formula	symmetry	system	functional	remark	result
RbF	Fm-3m, cubic	on the lattice of CsF	LDA (VWN)	doubtful	harmonic mean of the directional hole effective masses 3.086 mₑ
In4Cs4Po3Te	Cm, monoclinic	-	PET-MAD-S 1.6 (machine-learned potential)	without LO-TO splitting	highest optical phonon frequency at Γ 152 cm^-1
MgLiRbSe2	I-4m2, tetragonal	-	DFT (PBEsol)	-	bulk modulus B 24 GPa
In4Al2SbPAs4	Cm, monoclinic	-	r2SCAN+rVV10	-	electron band mass 0.07 mₑ
ZnMnBa2O2SeS	P3m1, trigonal	on the lattice of Sr2MnZnO2SeS	hybrid DFT (HSE06)	-	total magnetic moment per atom 0.62 μB/atom
ordered In0.875Ga0.125Te0.375Se0.625	P3m1, trigonal	-1.5% biaxial strain in the (0001) plane	rev-vdW-DF2	-	energy difference ΔE with respect to the unstrained lattice 3.032 meV per atom; mean in-plane stress σ_∥ (positive = tensile) -1.008 GPa
SrCs2Se2O8	R-3m, rhombohedral	-	hybrid DFT (HSE06)	-	theoretical minimum vertical band gap 6.119 eV
LaMn2Si2N	Cmmm	-0.5% uniaxial strain along [100]	DFT (PBEsol)	-	density of states within about 0.4 eV of the Fermi energy 0.696 states/eV per atom; largest atomic spin magnetic moment 1.842 μB; energy difference ΔE with respect to the unstrained lattice 0.302 meV per atom; uniaxial stress (+ tensile, − compressive) -1.417 GPa
Ag12NbZrSb2	I4/mmm, tetragonal	-	DFT (r2SCAN)	-	density of states within about 0.4 eV of the Fermi energy 0.610 states/eV per atom; Hill shear modulus 16.67 GPa; modulus of elasticity (Hill average) 47.29 GPa; C11 102.2 GPa; C12 94.11 GPa; C13 88.43 GPa
Al6RhAgW4	P-3m1, trigonal	-	DFT (r2SCAN)	-	volume 14.6 Å3/atom
Sr2SI2	R-3m, rhombohedral	-	rVV10	-	volume 36.8 Å3/atom
Rb2SrCaAsP	Pm	+1.5% uniaxial strain along [100]	SevenNet-0+D3(BJ) (machine-learned potential)	-	energy difference ΔE with respect to the unstrained lattice 0.398 meV per atom; uniaxial stress (+ tensile, − compressive) 0.223 GPa
Cd2PbRb2Se4	C2/m, monoclinic	at 6 GPa	TASK	-	median of the energy distribution of optical transitions 6.056 eV
TaPt4Ni4	I4/mmm	-	TM	-	density of states within about 0.2 eV of the Fermi energy 0.992 states/eV per atom; spin polarization near the Fermi level -44.32 %; largest atomic spin magnetic moment 0.381 μB
C10H8BCl2N2	P-1, triclinic	at 4 GPa	HLE17	-	theoretical minimum vertical band gap 0.265 eV
Hf2ZnC	Cmcm	-	SOGGA	-	density of states within about 0.2 eV of the Fermi energy 0.407 states/eV per atom
SrSiCl6	Fm-3m	-	hybrid DFT (HSE06)	-	theoretical E_g 4.08 eV
TlLu3C	Pm-3m, cubic	-	PET-OMat-S (machine-learned potential)	-	volume 21.8 Å3/atom
TiHgCu2S4	I-42m, tetragonal	+0.75% uniaxial strain along [100]	PBE0	-	theoretical E_g 1.97 eV
IrBaK2O4	I-4m2, tetragonal	+1% biaxial strain in the (001) plane	AK13	-	total magnetic moment per atom 0.00 μB/atom
Mo3NbS3Se5	P3m1, trigonal	at 1 GPa	SCAN	-	theoretical E_g 0.00 eV
Al2Cu4Y	I4/mmm, tetragonal	-3.6% biaxial strain in the (001) plane	DFT (r2SCAN)	-	a-axis lattice constant 6.125 Å; length of lattice vector c 5.197 Å; ρ_calc 6.764 g/cm^3; mean nearest-neighbour distance 2.457 Å; minimum first-shell distance around Cu 2.344 Å; longest Cu–neighbour distance in the first coordination sphere 3.082 Å
LaLu2O4	Cmcm	-	DFT (PBEsol)	-	bulk modulus B 158 GPa
Ag2Cu3Rh4	Imm2, orthorhombic	-	mBEEF	-	density of states within about 0.2 eV of the Fermi energy 1.071 states/eV per atom